Calculated properties

compound	space group	case	functional	remark	result
bare Cu2O(111)	-	reaction CuCl(py)2* + H* (on O) → Cu vacancy holding 1 H + CuCl(py)2(g) (py = pyridine) at a top Cu atom (originally bonded to 1 O), 1.24 nm² cell	rev-vdW-DF2//r2SCAN+rVV10	not checked against measurements; another spin state is close in energy; crowded by its periodic images; its electronic state is in doubt	desorption energy (E_des) of the etch product 3.13 eV
rutile GeO2	-	Mo substitutional on Ge, charge +1, spin 1/2, about D2h symmetry, nucleus: Mo with 6 O at 1.92 to 1.94 Å, part of the defect and with the most spin	HSE06	transition-metal guests' couplings missed their lab check; the orbital term is left out, and may be large	⁹⁵Mo HFC tensor principal component closest to zero 18.0 MHz; intermediate-magnitude principal value of the ⁹⁵Mo hyperfine tensor 31.8 MHz; ⁹⁵Mo principal hyperfine coupling constant of largest magnitude 128 MHz; ⁹⁵Mo isotropic HFCC due to spin polarization of the core electrons 18.9 MHz
Ni(CO)4* on Ni/Si-terminated NiSi(111) precovered with 4.3 I*/nm²	-	1.16 nm² cell	RPBE//rev-vdW-DF2	the same calculation in rev-vdW-DF2 missed its lab check on clean surfaces	adsorbate binding energy (negative = attractive) 0.23 eV
reaction of MoO2Cl2 with CH3SH to form MoO2(CH3S)Cl and HCl in the gas phase	-	-	ωB97X-D3(BJ)	-	298 K reaction entropy at 1 bar -9.8 J/(mol K); zero-point energy correction to the reaction enthalpy -4.1 kJ/mol
an extra F atom in amorphous Ta50N32O18	-	mean over cells, without zero-point energy	r2SCAN	not checked against measurements; a site's energy may be too low, if the glass itself settled; a cell of the glass isn't fully settled; the settled glass's own saddles weren't calculated, which makes the barrier unsure; a most stable site has a host atom moved to another place, and a lower one may have been missed; for H in metallic glasses such barriers are mostly above the measured ones; a learned potential made the glass	activation energy of the diffusion coefficient 3.14 eV
beta-Ga2O3 (010) (clean surface)	-	N atom (in C4H12N2Si; bonded to 2 C and Si) of reacted SiH(NMe2)3 (split into C4H12N2Si (on Ga and O), H (on Ga) and C2H6N (on Ga)), coverage 0.73 per nm²	PBEsol ΔSCF on r2SCAN+rVV10 geometries	not checked against measurements; the surface is metastable, as it has a lower form; other products may be lower	N 1s CLS (ref.: N bonded to 2 C and Si in SiH(NMe2)3 gas) 0.81 eV
the reaction HCHO* → HCO* + H* on Ir(100)	-	-	harmonic transition-state theory on optB88-vdW//rev-vdW-DF2	the same calculation in rev-vdW-DF2 missed its lab check on barriers	base-10 logarithm of the forward reaction rate constant in s⁻¹ at 200 °C 13.0; base-10 logarithm of the forward reaction rate constant in s⁻¹ at 300 °C 13.1; base-10 logarithm of the forward reaction rate constant in s⁻¹ at 400 °C 13.1; log10 of the reverse rate constant in s⁻¹ at 300 °C, per site at unit coverages 6.0; base-10 logarithm of the reactive sticking coefficient at 300 °C 0.0
4H-SiC(0001), with one H on each top Si atom, after replacing 3.1 H per nm² by Cl	-	0.98 nm² cell	r2SCAN+rVV10	on the hexagonally stacked one of this polytype's two terraces	avg. Bader partial charge, added Cl on 1 Si -0.78 e; mean Cl-Si bond length for added Cl bonded to 1 Si 2.068 Å
CO on the clean WC(0001) surface, W-terminated	-	coverage 1.14 per nm², intact	vdW-DF2	the same calculation in r2SCAN+rVV10 missed its lab check	electronic adsorption energy ΔE_ads, exothermic negative -1.05 eV
low-cristobalite SiO2(101) surface with 4.9 F per 100 Å²	-	etch step (*O)SiF3 + ClF3(g) → *OClF2 + SiF4(g) (ClF3 breaking the last Si-O back bond; once the site has reacted with 2 HF), 1.63 nm² cell	RPBE//r2SCAN+rVV10	not checked against measurements; other bonds change too	ΔE_rxn with reactants and products at infinite separation -0.09 eV; energy of the adsorbed products relative to the separated reactants 0.16 eV
atomic I adsorbed on Si-terminated TaSi2(10-12) precovered with 15.7 Si per nm²	-	1.53 nm² cell	RPBE//rev-vdW-DF2	the same calculation in rev-vdW-DF2 missed its lab check on clean surfaces; the surface itself rearranges; the layer rearranges into a lower form than its reference; the layer is metastable	adsorbate binding energy (negative = attractive) -2.06 eV; E_ads − E_ads(clean surface), positive if weaker -0.03 eV
initially bare Cu(111), then modified (added Cl: 9.1 per nm²)	-	recoil ejection of Cu from the surface, kick along the outward normal to the Cu atom, which has 9 Cu-Cu and 3 Cu-Cl bonds to the surface and lies 1.60 Å below the highest atom, 0.66 nm² cell at 0 K	r2SCAN molecular dynamics	this method missed its lab check on differences between elements' cohesive energies; it probably has to squeeze past another atom	minimum recoil kinetic energy needed to escape the surface 7.10 eV; threshold recoil energy divided by the unrelaxed removal energy 1.55
single zinc adatom at a close-packed step of Ta(110)	-	-	RPBE	the same calculation in r2SCAN+rVV10 missed its lab check on metal adatoms	E_ads at the step foot (vs. free atom, negative = bound) -1.477 eV
zinc-blende ZnSe	No. 216	N substitutional on Se next to a Se vacancy, charge -1, Cs symmetry, local vibrational mode: the 2nd highest of 4	HSE06 at r2SCAN's lattice	the structure may be metastable in r2SCAN	harmonic frequency calculated in the 64-atom host supercell with one k-point 542 1/cm
W	No. 223	migration of the Fe interstitial	r2SCAN	not checked against measurements; activation energies built on it missed their lab check	activation energy for migration in three dimensions 0.78 eV
splitting of chemisorbed CH3CHCH2N(CH3)CH3 into adsorbed CH3CHCHN(CH3)CH3 and a hydrogen adatom on Al-terminated Ni2Al3(10-11)	-	-	RPBE//rev-vdW-DF2	not checked against measurements	ΔE_rxn (species adsorbed separately) -0.01 eV
Ge(100)-(2×1), with one OH and one H on each dimer, and every OH on the same side of the row	-	surface Ge atom (bonded to H and 2 Ge, and to O of the adsorbate; 1.5 Å below the adsorbate-free surface's top heavy atom) beside reacted N2O (split into N2 (with no bond to the surface) and O (on Ge)), coverage 0.78 per nm²	r2SCAN on r2SCAN+rVV10 geometries	other products may be lower	atoms-in-molecules (AIM) charge on Ge in the ground state 0.95 e; Bader charge of Ge with the core hole (hole charge included) 0.81 e
CoSi2	No. 225	(111) cleavage through a layer of substitutional As on Si sites, fluorite-type structure, 2.05 As per nm² or 1 per 4 primitive cells of the plane, neutral cell, cut between atomic planes 1.53 Å apart, with Si outermost on both sides	r2SCAN	-	rigid decohesion energy at an opening of 0.25 Å 0.386 J/m²; rigid decohesion energy at an opening of 0.4 Å 0.783 J/m²; rigid decohesion energy at an opening of 0.45 Å 0.919 J/m²; rigid decohesion energy at an opening of 0.65 Å 1.441 J/m²; rigid decohesion energy at an opening of 0.9 Å 1.990 J/m²; rigid decohesion energy at an opening of 1.4 Å 2.623 J/m²
ordered AlSb0.5As0.5	No. 115	Sn substitutional on As, an ordered alloy	r2SCAN+rVV10 with HSE06 band edges	a charge may not be stable; this method missed its lab check	upper limit of the stable charge-state range 1 e
reaction Cu(P(CH3)3)(acac)* → Cu(acac)* + P(CH3)3* on Al-terminated θ-CuAl2(001) precovered with 5.5 CH3 per nm²	-	1.83 nm² cell, acac: acetylacetonate	harmonic transition-state theory on r2SCAN+rVV10//rev-vdW-DF2	the same calculation in rev-vdW-DF2 missed its lab check on clean surfaces' barriers; the surface itself rearranges; the layer rearranges into a higher form than its reference, and a lower one may exist; it may split as it lands; the saddle has no imaginary mode on a rigid slab; may be too fast, as any rise to the separated fragments isn't counted; further bonds break past the saddle	base-10 logarithm of the forward reaction rate constant in s⁻¹ at 200 °C -3.7; base-10 logarithm of the forward reaction rate constant in s⁻¹ at 300 °C -1.0; base-10 logarithm of the forward reaction rate constant in s⁻¹ at 400 °C 0.9
SiHCl3(ad) → SiHCl2(ad) + Cl(ad) on RuSi(110) (CsCl prototype, Ru/Si-terminated) with Ru precoverage 16.5 nm⁻²	-	0.97 nm² cell	rev-vdW-DF2	not checked against measurements; the program warned about an electronic state; an adsorbed state may be short-lived; it may split as it lands; the surface itself rearranges	ΔE_rxn (species adsorbed separately) -2.54 eV
reaction MoO2(acac)2(g) + 1/2 CH3OH(g) → Mo(s) + 13/2 CO(g) + 4 CH4(g)	-	acac: acetylacetonate	rev-vdW-DF2	this method missed its lab check, putting depositions too far uphill	reaction energy without zero-point or thermal corrections 7.03 eV; reaction free energy at 200 °C with each gas at 1 bar -0.16 eV; reaction free energy at 300 °C with each gas at 1 bar -1.51 eV; reaction free energy at 400 °C with each gas at 1 bar -2.83 eV
a-In-Ga-O (cation ratio In:Ga = 1:2)	-	Ga atom (bonded to 4 O; 3.10 Å from the defect) at interstitial H (charge -1; as a hydroxyl; nearest metals Ga at 2.4 Å, Ga at 2.6 Å, In at 2.6 Å, Ga at 2.7 Å and In at 3.0 Å)	r2SCAN	such values missed their lab check; a learned potential made the glass; metals trap two of the electrons, and in HSE06 such forms are almost never as stable as charge +1	gallium-71 quadrupolar coupling C_Q 15.5 MHz; quadrupolar asymmetry 0.55
hydroxylated m-ZrO2(001) surface at a bridging OH coverage of 7.5 nm⁻²	-	band of the bend of OH bonded to Mo and two Zr (the lower in wavenumber of 2 such; one mode per cell) at the reacting site after the step O-H* + MoO2Cl2 → O-MoO2Cl* + HCl, 1.1 nm² cell	rev-vdW-DF2	not checked against measurements; the product may have lower forms; less sure, as it couples to atoms that were held	infrared band strength per cell for out-of-plane polarisation 4.6 km/mol